Calculated properties

| compound | functional | remark | E_ad, free-atom reference (negative for exothermic adsorption) [eV] |
|---|---|---|---|
| a single Mo adatom on Cu(111) with W in a quarter of its top layer | r2SCAN+rVV10 | this method missed its lab check on metal adatoms; the adatom is metastable, as it's lower once it enters or rearranges the surface; functionals disagree on its spin; the added element's arrangement is assumed | -3.915 |
| single Al adatom on a pseudomorphic Al overlayer one atomic layer thick on Ru(0001) | PBEsol | the same calculation in r2SCAN+rVV10 missed its lab check on metal adatoms; the added element's arrangement is assumed | -2.841 |